DFT results

compound & system & functional & remark & passivation reaction energy (negative if exothermic) exchanging atoms with N2 molecules and H2 molecules (Fermi level at mid-gap of monoclinic HfO2) [eV] & passivation reaction energy (negative if exothermic) from NH3, releasing H2 (Fermi level at mid-gap of monoclinic HfO2) [eV] \\
\hline
an O vacancy with added NH near the interface of monoclinic HfO2(001) on amorphous SiO2 & 2.0 Å into the amorphous SiO2 from interface 1 & HSE06 & one site in one model; not checked against measurements & -0.34 & 0.78 \\